- tetragonal BiCaSrF2 (space group I4mm): r²SCAN electric field gradient (EFG) Vzz at fluorine nuclei -1.44 ×10²¹ V/m², quadrupole asymmetry parameter for fluorine 0.23